According to r²SCAN, LuNiSn2 (Pnma) has a magnetic moment of 0.00 Bohr magnetons per atom.

According to HSE06, Bi8In3IrTa4O28 (P1, triclinic) has a formation energy per atom of -1.78 eV/atom.

According to r²SCAN, SrZrAsN (P4/nmm, tetragonal) has a magnetic moment of 0.00 Bohr magnetons per atom.

According to r²SCAN, NaSc2Ti4Nb4N11 (P63mc, hexagonal) has a magnetic moment of 0.00 Bohr magnetons per atom.

At the SCAN level, Li3Mg2Zn2NbS8 (P-4, tetragonal) shows a cell volume per atom of 21.2 Å³/atom.

According to HSE06, InSi2N3 (Cmc21, orthorhombic) has a computed band gap of 1.88 eV.

At the r²SCAN level, Cu as a dilute alloying solute in FeCoSi (Pnma, orthorhombic) shows a dilute heat of solution of Cu of 0.28 eV, a solution energy of Cu referenced to its chemical potential at saturation of 0.28 eV, a volume change per Cu solute atom of 1.7 Å^3 and a change in heat of solution ΔH_sol on going from the elemental reference to saturation of 0.00 eV.

At the r²SCAN level, Zr3Si4Se (I-4m2, tetragonal) shows an average surface energy of the equilibrium crystal shape of 0.59 J/m2, a fraction of the Wulff shape covered by the predominant {hkl} family of 74 %, an equilibrium morphology flatness of 5.76, an elongation of the equilibrium crystal habit of 1, a Wulff shape sphericity Ψ of 0.59 and an E_f of a 5 nm nanoparticle of -0.801 eV/atom.